WC gives the (11-20) facet of K2AgAuTe2 in P-6m2, No. 187 (4.7 Å film) (remark: doubtful: it includes the strain energy of another functional's geometry) a surface energy of 0.4 J/m².

rVV10 predicts that the (110) surface of CaNbRh2 in P4/mmm (11.1 Å film) has a surface energy of 1.5 J/m².

SCAN predicts that the (100) surface of Fr2AsOF5 in I4mm (9.5 Å film) (remark: doubtful: it includes the strain energy of another functional's geometry) has a surface energy of 0.2 J/m².

optB88-vdW gives the (1 1 0) facet of MgCuP in F-43m, No. 216 (4.1 Å film) (remark: doubtful: it includes the strain energy of another functional's geometry) a surface energy of 0.9 J/m².

PBEsol predicts that the (11-20) surface of BaSrPdGa in R3m (6.7 Å film) has a surface energy of 0.6 J/m².

r²SCAN gives the (1 0 0) facet of TiPd7 in I4/mmm, No. 139 (7.7 Å film) a surface energy of 1.8 J/m².

EAM (force field) gives the (0001) facet of NiCu2 in P-3m1, No. 164 (6.1 Å film) a surface energy of 2.1 J/m².

MEAM (force field) predicts that the (10-10) facet of Fe7Co2 in P-3m1, No. 164 (3.4 Å film) has a surface energy of 2.5 J/m².

PBEsol gives the (1 0 1) facet of Y2Ti2O5S2 in I4/mmm, No. 139 (7.4 Å film) a surface energy of 1.0 J/m².

MACE-MPA-0 (machine-learned potential) predicts that the (1 0 0) facet of AgGa2AsSe2 in I-4m2, No. 119 (8.0 Å film) has a surface energy of 0.4 J/m².

PBEsol gives the (0 0 1) facet of BaIrAs2 in Cmcm, No. 63 (4.5 Å film) a surface energy of 0.6 J/m².

HSE06 gives the (0 0 1) facet of GdPd2Si in Pnma, No. 62 (8.3 Å film) (remark: doubtful: it includes the strain energy of another functional's geometry) a surface energy of 1.5 J/m².